First-principles data

Mg2Ga2S2Se3 (space group P-3m1) by optPBE-vdW (remark: without LO-TO splitting) => top zone-centre optical mode 418 cm⁻¹
MoAl₂SbO₈ (space group Cmmm) by PET-OMat-S (machine-learned potential) (remark: not the ground state; without LO-TO splitting) => top zone-centre optical mode 768 cm⁻¹
PbGeAs₂O₈ (space group C2/m) by PBEsol (remark: without LO-TO splitting) => top zone-centre optical mode 903 cm⁻¹
scandium gallium aluminum antimonide (ScGa₃Al₃Sb₇) (space group R3m) by PET-OMat-S+D3(BJ) (machine-learned potential) (remark: without LO-TO splitting) => top zone-centre optical mode 329 cm⁻¹
C₂₆H₁₆ (space group P1̄), at 2 GPa by vdW-DF2 (remark: without LO-TO splitting) => top zone-centre optical mode 3144 cm⁻¹
intermetallic AuCdGa₂ (space group Cmcm) by PET-OMat-S (machine-learned potential) (remark: without LO-TO splitting) => top zone-centre optical mode 161 cm⁻¹
barium hafnium vanadium oxide (BaHfV₂O₈) (space group P3̄m1) by vdW-DF-C09 (remark: without LO-TO splitting) => top zone-centre optical mode 985 cm⁻¹
intermetallic MnNi₂Al (space group P4/mmm) by PET-OMat-S (machine-learned potential) (remark: without LO-TO splitting) => top zone-centre optical mode 327 cm⁻¹
intermetallic Cr₇Al (space group I4/mmm) by SevenNet-0 (machine-learned potential) (remark: without LO-TO splitting) => top zone-centre optical mode 347 cm⁻¹
CsLaOTe (space group R3m) by SevenNet-0 (machine-learned potential) (remark: without LO-TO splitting) => top zone-centre optical mode 242 cm⁻¹
intermetallic FePt₅ (space group Cmmm) by PET-OMat-S (machine-learned potential) (remark: without LO-TO splitting) => top zone-centre optical mode 191 cm⁻¹
barium silver tin silicide (BaAg₂SnSi) (space group I4mm) by PET-OMat-S (machine-learned potential) (remark: without LO-TO splitting) => top zone-centre optical mode 240 cm⁻¹